DFT (r2SCAN) run on BaSr6PbBe4Ti7O26 [No. 1] finished: mass density = 5.27 g/cc, decomposition energy (negative if stable) = 48 meV/atom, cohesive energy per atom = 6.27 eV atom⁻¹
DFT (PBEsol) run on LuIrPt2Si [No. 99] finished: computed electronic band gap = 0.00 eV
hybrid DFT (HSE06) run on KSnF3 [No. 62] finished: computed minimum direct band gap = 5.19 eV
r2SCAN with independent particles and HSE06's gap, where absorption reaches 1 per μm run on Li24B3As3(PO4)8 [P321] finished: photon energy at which the absorption coefficient reaches 1 μm⁻¹ = 1.19 eV